Compound	Space group	System	Functional	Remark	Result
an isolated pair of neutral K and Lu atoms	-	lowest electronic state found, classical scattering by the repulsive part of the potential, by centre-of-mass energy	scalar-relativistic MP2	not checked against measurements	momentum-transfer cross section (at 100 eV) 4.26 Å²; momentum-transfer cross section (at 300 eV) 2.57 Å²; momentum-transfer cross section (at 1000 eV) 1.38 Å²
clean Mo(110) surface	-	surface Mo atom (bonded to 10 Mo, and to B and Cl of the adsorbate; 0.1 Å above the adsorbate-free surface's top heavy atom; one of 2 alike) beside reacted BCl3 (split into BCl (on Mo) and 2 × Cl (on Mo)), coverage = 0.89/nm2	r2SCAN on r2SCAN+rVV10 geometries	other products may be lower	Bader charge of Mo (ground state) 0.26 e; Bader charge of Mo (with the core hole, counting its charge) -0.21 e; range of the initial-state Mo 3d5/2 shifts over the like atoms (highest less lowest) 0.15 eV
Ti	P63/mmc, #194	O hopping between interstitial positions, approximately isotropic, value for the fastest direction, H2O and H2 at 1 bar each, hypothetical dilute solid solution with no compound phases	RPBE + harmonic transition-state theory on rescaled r2SCAN geometries and vibrations	the same calculation in r2SCAN missed its lab check on diffusivities; beyond the dilute limit, so only a formal value	log10 of the permeability in atoms/(m s) (100 °C) 33.6; log10 of the permeability in atoms/(m s) (400 °C) 27.8; log10 of the permeability in atoms/(m s) (800 °C) 25.2
amorphous InGaZnO4 generated with a cooling rate of 270 K/ps	-	In atom (bonded to 6 O; to 5 O without the defect; 2.68 Å from the defect) at an O vacancy holding two H (charge +2; as one H on metal and a hydroxyl; the missing O was bonded to 3 Zn; nearest metals Zn at 1.8 Å, Zn at 2.2 Å, Zn at 2.5 Å, Zn at 3.2 Å and In at 3.7 Å)	r2SCAN meta-GGA	such values missed their lab check, which had only other elements; a learned potential made the glass	quadrupole coupling C_Q of ¹¹⁵In 214 MHz; field-gradient asymmetry η 0.73
SiH4(ads) → SiH3(ads) + H(ads) on acetylacetonate-covered Rh(111) (1.3 ligands/nm²)	-	1.57 nm² cell, acac: acetylacetonate	rev-vdW-DF2	this method missed its lab check on clean surfaces' barriers; it may split as it lands; the path may rise further; only an estimate, as no saddle converged; further bonds break past the saddle	activation barrier from the adsorbed reactant 0.00 eV
wurtzite GaN with La on 41.7% of the cation sites	-	stress-free, one quasi-random Ga28La20N48 cell	r2SCAN+rVV10	this method missed its lab check	optical permittivity perpendicular to c 7.13; optical permittivity along c 7.03
gamma-InSe	R3m	interstitial Mg	HSE06 + a hydrogenic model with r2SCAN's band mass	a lower state may be missing; not converged with the cell's size; this method missed its lab check	transition level above valence band (+1/0) 1.14 eV; transition level below conduction band (+1/0) 0.02 eV
amorphous indium-gallium oxide (1:5 In:Ga)	-	In atom (neighbours O at 2.13, 2.14, 2.16, 2.17, 2.22 and 2.43 Å; nearest metal Ga at 3.06 Å; 3.64 Å from the defect) at an O vacancy (charge +1; the missing O was bonded to 3 Ga; nearest metals Ga at 1.5 Å, Ga at 2.4 Å, Ga at 2.7 Å, Ga at 2.8 Å and Ga at 3.1 Å)	HSE06 on r2SCAN geometries	not checked against measurements; a learned potential made the glass; it may ionize in a larger cell; this method's Ga and In couplings were 30 to 70% too small in two measured radicals; the isotropic part lacks core polarization; this form is never the stable one in HSE06	isotropic ¹¹⁵In hyperfine coupling 126 MHz; principal ¹¹⁵In hyperfine value (smallest in size) 123 MHz; principal ¹¹⁵In hyperfine value (middle in size) 124 MHz; principal ¹¹⁵In hyperfine value (largest in size) 130 MHz